First-principles data

Calculations on LiCaAs (space group Pnma) with strained cells' stresses (r²SCAN) yield a longitudinal elastic modulus (AMSET input) of 94 GPa.
With strained cells' stresses (r²SCAN), we obtain for BeHgTe2 (space group No. 122) a longitudinal elastic modulus (AMSET input) of 82 GPa.
With strained cells' stresses (r²SCAN), we obtain for Ag2BGaS4 (space group No. 82) (temperature: 600, bands: hse06, carriers: electrons, doping: 19) a longitudinal elastic modulus (AMSET input) of 109 GPa.
Calculations on CuPt-ordered AsGa2P with strained cells' stresses (r²SCAN+rVV10) yield a longitudinal elastic modulus (AMSET input) of 152 GPa.
Calculations on K2SnO3 (potassium stannate) (space group No. 62) with strained cells' stresses (r²SCAN+rVV10) yield a longitudinal elastic modulus (AMSET input) of 89 GPa.
Calculations on Ca3SbN (space group Pm-3m) with strained cells' stresses (r²SCAN) yield a longitudinal elastic modulus (AMSET input) of 135 GPa.
Calculations on Ca2P2Se6 (space group No. 14) with strained cells' stresses (r²SCAN) yield a longitudinal elastic modulus (AMSET input) of 57 GPa.
With strained cells' stresses (r²SCAN+rVV10), we obtain for Mg3SeTe2 (space group No. 9) a longitudinal elastic modulus (AMSET input) of 61 GPa.
Calculations on Bi2OSe2 (space group No. 12) with strained cells' stresses (r²SCAN+rVV10) yield a longitudinal elastic modulus (AMSET input) of 52 GPa.
With strained cells' stresses (r²SCAN+rVV10), we obtain for Hg3Te4Tl2 (space group No. 15) a longitudinal elastic modulus (AMSET input) of 42 GPa.
With strained cells' stresses (r²SCAN), we obtain for NaInO2 (sodium indate) (space group No. 166) a longitudinal elastic modulus (AMSET input) of 190 GPa.
With strained cells' stresses (r²SCAN+D4), we obtain for orthorhombic germanium monosulfide a longitudinal elastic modulus (AMSET input) of 58 GPa.
Calculations on LaOPZn (space group No. 129) with strained cells' stresses (r²SCAN+rVV10) yield a longitudinal elastic modulus (AMSET input) of 147 GPa.
With strained cells' stresses (r²SCAN+rVV10), we obtain for AsInTeZn (space group No. 160) a longitudinal elastic modulus (AMSET input) of 90 GPa.
Calculations on AsCaRb (space group No. 129) with strained cells' stresses (r²SCAN+rVV10) yield a longitudinal elastic modulus (AMSET input) of 40 GPa.
With strained cells' stresses (r²SCAN), we obtain for In2Ga4O9 (space group P-3c1) a longitudinal elastic modulus (AMSET input) of 323 GPa.
With strained cells' stresses (r²SCAN), we obtain for Ga2InN3 (space group No. 36) a longitudinal elastic modulus (AMSET input) of 295 GPa.
With strained cells' stresses (r²SCAN+rVV10), we obtain for SSeSn2 (space group No. 31) (temperature: 600, bands: hse06, carriers: holes, doping: 19) a longitudinal elastic modulus (AMSET input) of 59 GPa.
With strained cells' stresses (r²SCAN+rVV10), we obtain for zinc-blende cadmium sulfide (temperature: 900, bands: hse06, carriers: holes, doping: 19) a longitudinal elastic modulus (AMSET input) of 85 GPa.
Calculations on PbLu2Te4 (space group P2/m) (temperature: 600, carriers: electrons, doping: 19) with strained cells' stresses (r²SCAN+rVV10) yield a longitudinal elastic modulus (AMSET input) of 73 GPa.
With strained cells' stresses (r²SCAN), we obtain for MgTe5Zn4 (space group No. 156) a longitudinal elastic modulus (AMSET input) of 75 GPa.
Calculations on AsBi2S2 (space group No. 12) with strained cells' stresses (r²SCAN+rVV10) yield a longitudinal elastic modulus (AMSET input) of 69 GPa.
With strained cells' stresses (r²SCAN+rVV10), we obtain for CsLaTe2 (space group No. 166) a longitudinal elastic modulus (AMSET input) of 48 GPa.
Calculations on InS6Sc3 (space group No. 15) (temperature: 600, bands: hse06, carriers: holes, doping: 19) with strained cells' stresses (r²SCAN+rVV10) yield a longitudinal elastic modulus (AMSET input) of 108 GPa.
Calculations on AgAlBe2Te4 (space group No. 121) (temperature: 900, carriers: electrons, doping: 19) with strained cells' stresses (r²SCAN+rVV10) yield a longitudinal elastic modulus (AMSET input) of 91 GPa.
Calculations on Rh2S3Sn3 (space group No. 148) with strained cells' stresses (r²SCAN+rVV10) yield a longitudinal elastic modulus (AMSET input) of 188 GPa.
Calculations on Na2AgSb (space group Cmcm) with strained cells' stresses (r²SCAN) yield a longitudinal elastic modulus (AMSET input) of 48 GPa.
With DFT-r2SCAN, we obtain for AlCuS4Zn2 (space group No. 121) (temperature: 300, carriers: electrons, doping: 19) a longitudinal elastic modulus (AMSET input) of 132 GPa.
With strained cells' stresses (r²SCAN+rVV10), we obtain for La3Au3Sb4 (space group I-43d) (temperature: 900, carriers: holes, doping: 19) a longitudinal elastic modulus (AMSET input) of 139 GPa.
Calculations on AgInMgSe3 (space group No. 8) with strained cells' stresses (r²SCAN+rVV10) yield a longitudinal elastic modulus (AMSET input) of 70 GPa.
With strained cells' stresses (r²SCAN+rVV10), we obtain for Cd3S2Se (space group No. 36) (temperature: 600, bands: hse06, carriers: electrons, doping: 19) a longitudinal elastic modulus (AMSET input) of 80 GPa.
Calculations on Ba3BiN (space group P63/mmc) (temperature: 600, carriers: holes, doping: 19) with strained cells' stresses (r²SCAN+rVV10) yield a longitudinal elastic modulus (AMSET input) of 51 GPa.